Simulation summary

Within HSE, MgBr2 in Fm-3m, cubic is found to have a calculated band gap of 2.84 eV. Experiment gives MgBr2 (P-3m1) a band gap of 8.2 eV.
Within GGA-PBEsol, BaAg4Sn in F-43m, cubic is found to have a calculated band gap of 0.00 eV.